Computed values

| Formula | Symmetry | System | Method | Remark | Result |
|---|---|---|---|---|---|
| C-type Dy2O3 | - | V_O migration, ion charge: -2, path: the easiest | r2SCAN on a learned potential's paths | - | migration barrier Em 1.03 eV |
| B-type Sc2O3 | - | missing oxygen atom, most favourable growth environment for this defect, position 4i, (x, y, z) = (0.03, 0, 0.66) | r2SCAN with HSE06 band edges | further charges may be stable | formation energy E_f of the defect with charge +2 for a Fermi level at the top of the valence band -7.10 eV; formation energy E_f of the defect with charge +1 for a Fermi level at the top of the valence band -3.55 eV; formation energy E_f of the defect with charge 0 for a Fermi level at the top of the valence band 0.49 eV |
| Y0.533La0.467Ir3B2 | P6/mmm, No. 191 | random mixed crystal | r²SCAN | - | volume 13.6 Å³/atom |
| SrSnSi3O9 | P-6c2 | interstitial H, in the growth that favours it most | r2SCAN with HSE06 band edges | - | formation energy E_f of the defect with charge +1 for a Fermi level at the top of the valence band -2.05 eV; formation energy E_f of the defect with charge -1 for a Fermi level at the top of the valence band 6.51 eV |
| HgP2 | R3m, No. 160 | (0001) surface plane, P-terminated, with P and Hg beneath, from the bulk band edges | HSE06 | - | conduction band minimum below the vacuum level 4.32 eV |
| Co3AsO8 | C2/m, No. 12 | (001) surface plane, terminated by a half layer of As, with 3 O beneath | r2SCAN+U | - | filled surface-state level above Ev 0.10 eV; depth of empty surface states below the conduction band minimum 0.38 eV; half the trace of the surface stress tensor (tensile positive) 0.0 N/m |
| CaFeO2Cl | C2/m | (10-1) surface, ending in Cl over FeO2, from the bulk band edges | r2SCAN+U | - | VBM depth below vacuum 6.35 eV |
| 2H-WS2 | P63/mmc | interstitial Fe | HSE06 | - | (1+/0) CTL above the VBM 1.42 eV; (1+/0) CTL below the CBM 0.16 eV |
| Ag2VO2(PO4) | C2/m | (20-1) surface, ending in Ag2O over 3 O, from the bulk band edges | HSE06 | - | conduction band minimum below the vacuum level 4.29 eV |
| zinc-blende BAs | - | diffusion of interstitial vanadium, charge state +1, unpaired electrons: 2 | RPA+ on r2SCAN's orbitals | this method missed its lab check | energy barrier for migration in three dimensions 2.62 eV |
| Mg3Hf2ZrN6 | C2/m | (131) surface, ending in Mg3Hf2ZrN6 over Mg3Hf2ZrN6, from the bulk band edges | HSE06 | - | conduction band minimum below the vacuum level 2.58 eV |
| Cr3AlB4 | Pmmm, No. 47 | (010) surface plane, CrAlB2-terminated, with Cr2B2 beneath | r²SCAN | - | work function 4.63 eV |